{"compound": "ordered Ta0.5Nb0.5As0.5P0.5", "space_group": "P1", "system": "Sn replacing P (next to 2 Nb and 4 Ta), 1 out of 12", "method": "r2SCAN", "substitution energy [eV]": 3.40}
{"compound": "WC-type zirconium monotelluride", "system": "Mn replacing Zr, 1 out of 18", "method": "r2SCAN", "substitution energy [eV]": 2.04}
{"compound": "MgPd4Sc2Sn(11-20)", "space_group": "R-3m", "system": "9.1 Å slab", "method": "WC", "work function [eV]": 3.64}
{"compound": "CuFeCoGe2", "space_group": "P2/c", "system": "Au substituting for Cu, 1 in 6", "method": "r2SCAN", "lattice constant a [Å]": 3.899, "lattice constant b [Å]": 6.629, "lattice constant c [Å]": 4.939, "mean distance from the doped site to its 12 nearest neighbours [Å]": 2.673, "change in volume per atom [%]": 1.784}